Crystal, Space group, Case, Functional, Remark, top zone-centre optical mode [cm^-1]
CdZnTe2, P3m1, on the lattice of PbZnTe2, rVV10, without LO-TO splitting, 181
A15 Mo3Sn, Pm-3n, -, r2SCAN meta-GGA, without LO-TO splitting, 243
Cd2Zn5STe6, R3m, -, PET-OMat-S (machine-learned potential), without LO-TO splitting, 288
high-temperature Ru2Ge3, -, 3 GPa, HSE06 hybrid DFT, without LO-TO splitting, 345
tetragonal MgHfN2, "I41/amd, no. 141", -, PET-OMat-S (machine-learned potential), without LO-TO splitting, 551
trigonal Fe7Al2, "P-3m1, no. 164", "under biaxial strain of +3.6% in the (0001) plane, other dimensions fixed", DFT (PBEsol), without LO-TO splitting, 345
monoclinic V4Rh, "C2/m, no. 12", -, MACE-MPA-0 (machine-learned potential), without LO-TO splitting, 264
BaTa2As2O11, R-3m, -, DFT (PBEsol), without LO-TO splitting, 1045
tetragonal ScPS, "P4/nmm, no. 129", in the unit cell of ScAsS, r2SCAN meta-GGA, without LO-TO splitting, 272
orthorhombic TaNbAs2O10, "Amm2, no. 38", -, DFT (PBEsol), without LO-TO splitting, 984
rhombohedral Pd5Ge, "R32, no. 155", in the unit cell of Pd5Sn, PET-OMat-S (machine-learned potential), without LO-TO splitting, 178
Ca2FeCo3Si2P2, C2, +2.4% biaxial strain in the (001) plane, PET-MAD-S 1.6 (machine-learned potential), without LO-TO splitting, 388